DFT results

substrate-free ZrO<sub>2</sub> film 6 cation layers thick, cut parallel to the (101) plane of the tetragonal P42/nmc crystal, indexed on a 3.6 × 3.6 × 5.2 Å cell, with 2 H2O taken up on each face, doped with 2 Gd for Zr and 1 O vacancy per 45 Å² cell, dopants in the outermost cation layer | PBEsol on r2SCAN+rVV10 geometries (remark: the same calculation in r2SCAN+rVV10 missed its lab check) | energy change on dopant segregation from the film center (negative if energetically preferred): -0.539 eV per Gd
a free-standing (001) film of 6 cation layers cut from antipolar orthorhombic (Pbca) HfO2, indexed on a 10.0 × 5.2 × 5.0 Å cell, bare, doped with 2 Gd for Hf and 1 O vacancy per 52 Å² cell, dopants in the second cation layer | LDA on r2SCAN+rVV10 geometries (remark: the same calculation in r2SCAN+rVV10 missed its lab check; includes a move of the O vacancy to the surface; includes a rearrangement of a face with the dopants in the middle) | energy change on dopant segregation from the film center (negative if energetically preferred): -0.291 eV per Gd